{"compound": "isolated system of one neutral chromium atom and one neutral yttrium atom", "system": "lowest-lying state found, classical elastic scattering, repulsive part of the interaction, Cr initially at rest, vs. Y lab kinetic energy", "method": "scalar-relativistic r2SCAN", "remark": "not checked against measurements", "elastic stopping cross section at 271 eV [eV Å²]": 475, "elastic stopping cross section at 813 eV [eV Å²]": 905, "elastic stopping cross section at 2710 eV [eV Å²]": 1660, "elastic stopping cross section at 8130 eV [eV Å²]": 2510}